[ωB97X-D3(BJ)] gas-phase protonolysis TS for Al(CH₃)₂Cl + CH₃SH → Al(CH₃S)(CH₃)Cl + CH₄, singlet PES: modulus of the imaginary frequency ω‡ = 1240 1/cm, d(Al–H) of the additional bond between the reactants = 1.83 Å, Mayer bond order of the extra aluminum–hydrogen bond connecting the two reactant fragments = 0.15, sum of Hirshfeld atomic charges Σq over the fragment from reactant 1 = -0.08 e